Computed values

compound	space group	system	method	result
KYSiS4	P21	electrons	r2SCAN+SOC	Seebeck coefficient at 300 K (doping 1e+18 per cm³) -586 μV/K; Seebeck coefficient at 300 K (doping 1e+19 per cm³) -388 μV/K; Seebeck coefficient at 300 K (doping 1e+20 per cm³) -193 μV/K; Seebeck coefficient at 300 K (doping 1e+21 per cm³) -31 μV/K
CaMg₂Rh	Pnma	-	r2SCAN	highest phonon frequency 300 cm-1; mean phonon frequency 172 cm-1; Debye temperature of the mean phonon frequency 330 K; widest phonon gap 0 cm-1; zero point energy 32.0 meV/atom; isochoric specific heat at 298 K 0.488 J/(g K)